r2SCAN+rVV10 gives a (1 1 0) slab of Li2In2SiS6 (Cc) an E_surf of 0.49 J/m^2.
r2SCANh gives CdSc2S4 thiospinel a magnetic moment of 0.00 μB/atom.